DFT results

The (100) surface of ErNbRuOs (F-43m) was studied in r2SCAN, where its surface energy σ equals 2.4 J/m2.
Within r2SCAN, the (101̄0) hexagonal Mo₃LuLiO₈ surface (P6₃mc) is found to have a surface energy σ of 1.8 J/m2.
Within r2SCAN, the (120) orthorhombic TiPbBa₂O₆ surface (Amm2) is found to have a surface energy σ of 1.1 J/m2.
Within r2SCAN, the (001) tetragonal Mo₃Si₄ surface (I4/mmm) is found to have a surface energy σ of 2.4 J/m2.
the (011̄) triclinic Cs₄Te₃SeS₂ surface (P1) was studied in r2SCAN+rVV10, where its surface energy σ equals 0.3 J/m2.
the (0001) rhombohedral Hf₄AsN₄Br₂ surface (R3̄m) was studied in r2SCAN+rVV10, where its surface energy σ equals 0.1 J/m2.
Within r2SCAN, the (013) orthorhombic UBiBaKO₇ surface (Imma) (remark: may be polar) is found to have a surface energy σ of 0.9 J/m2.
Within r2SCAN, the (221) surface of ZnAl2SnN4 (P-42m) (remark: may be polar) is found to have a surface energy σ of 2.2 J/m2.
Within r2SCAN, the (001) surface of orthorhombic iron diantimonide (FeSb₂) (Pnnm) is found to have a surface energy σ of 0.9 J/m2.
Within r2SCAN, the (111) cubic RhCoFe₂ surface (Fm3̄m) is found to have a surface energy σ of 2.5 J/m2.
the (100) tetragonal Sn₂CdCu₄AgTe₄Se₄ surface (P4̄2m) was studied in PBEsol, where its surface energy σ equals 0.5 J/m2.
Within r2SCAN+rVV10, the (10-13) surface of Pb3Bi2Te6 (P3112) is found to have a surface energy σ of 0.4 J/m2.
Within r2SCAN, the (210) surface of HfTaCo (P4/mbm) (no spin) is found to have a surface energy σ of 2.4 J/m2.
the (123̄2) rhombohedral GeSiB₃₁As₃₁ surface (R3m) was studied in r2SCAN (remark: may be polar), where its surface energy σ equals 1.8 J/m2.
Within r2SCAN, the (114) monoclinic Nb₂Bi₃LaPbO₁₁Te surface (P2₁/m) is found to have a surface energy σ of 0.7 J/m2.
Within r2SCAN, the (10-11) surface of TiMo2 (P-3m1) is found to have a surface energy σ of 2.8 J/m2.